Calculated properties

Q: What does r2SCAN meta-GGA give for Zr4Ni2N (Fd-3m, #227)?
A: The average Bader volume per Zr atom is 14.9 Å3, the average Bader volume per Ni atom is 20.8 Å3 and the average Bader volume per N atom is 11.9 Å3.

Q: What does r2SCAN+rVV10 give for Ba2ScGaS5 (Cmc2_1, #36)?
A: The average Bader volume per Ba atom is 25.5 Å3, the average Bader volume per Sc atom is 10.4 Å3, the average Bader volume per Ga atom is 12.7 Å3 and the average Bader volume per S atom is 29.9 Å3.